Compound  System  Method  Remark  Result
DB_Si (Ge2O back-bond configuration) near the Si0.75Ge0.25(001)/SiO2/HfO2 interface (Si0.75Ge0.25 at the in-plane lattice constant of Si)  interface 4: lower (001) face of Si0.75Ge0.25 abutting SiO2, 0.4 Å into Si0.75Ge0.25  HSE06 hybrid DFT  one site in one model; this method failed its lab check on Si and SiC  defect transition level (0/-1) above EV of Si0.75Ge0.25 0.70 eV
vacant Ge site near the interface between a SiO2 layer and the underlying Si0.75Ge0.25(001) held at the in-plane lattice constant of Si  2.1 Å deep in Si0.75Ge0.25 from interface 1, site coordinated by 1 Ge and 3 Si  HSE06 hybrid DFT  one site in one model; one charge is only metastable; the defect moves or rebonds away from this site; includes a wider rearrangement of the stack; this method missed its lab check  defect transition level (+1/0) above EV of Si0.75Ge0.25 -0.23 eV; (+1/0) charge transition level below the CBM of Si0.75Ge0.25 1.14 eV; (+1/0) charge transition level above the VBM of amorphous SiO2 3.51 eV; Ec − E(+1/0), amorphous SiO2 3.96 eV